Formula	Symmetry	measured	Functional	Remark	Result
LaTiNO2	Pmma	-	DFT-PBEsol	-	energy relative to the Imma structure -12.01 meV/atom
PtMn₃	Pm3̄m	-	MACE-MPA-0 (machine-learned potential)	not the ground state	volume 13.5 Å³/atom
CoCu₃Al₅	P2/m	-	DFT-PBEsol	-	lattice constant a 4.961 Å; lattice constant b 4.047 Å; lattice constant c 6.798 Å; density 4.681 g/cm³; mean distance to the nearest neighbour 2.383 Å; β of the conventional cell 92.16 °
Sb₂Te₂S	R3m	-	rev-vdW-DF2	-	lowest optical phonon at the zone centre (negative if imaginary) 47.43 cm⁻¹
SeMoO₆	Cmmm	-	DFT-r2SCAN	-	mean electron mass 0.40 m_e
barium gallate	Cc	-	DFT-PBE	doubtful: it includes the strain energy of another functional's geometry	energy of formation -2.17 eV/atom
NiAgAl6	P-6m2	-	DFT-PBE	-	density of states within about 0.2 eV of the Fermi level 0.507 states/eV per atom
YScIn₂N₄	Cm	-	LAK	-	volume 13.2 Å³/atom
2H-tungsten diselenide	-	a = 3.286 Å (2H), density = 9.2 g/cm³	PBE+D3(BJ)	-	lattice constant a 3.281 Å; lattice constant c 12.79 Å; density 9.522 g/cm³; mean distance to the nearest neighbour 2.536 Å; shortest distance from Se to its first shell of neighbours 2.536 Å; longest distance from Se to its first shell of neighbours 2.536 Å
NdCo2Pb2	P4/nmm	-	DFT-PBE	4f levels left out	theoretical gap between filled and empty bands at the mesh's k-points, which can be wider than the band gap (0 if under 0.1 eV) 0.00 eV
tetragonal perovskite barium titanate	-	smallest direct gap = 3.05 eV (298 K, optical absorption)	DFT-PBEsol	-	theoretical smallest direct gap 2.184 eV
Sr₂Mn₂Zn₅F₁₈	P1̄	-	PBE+U	-	largest spin moment on one atom 4.680 μB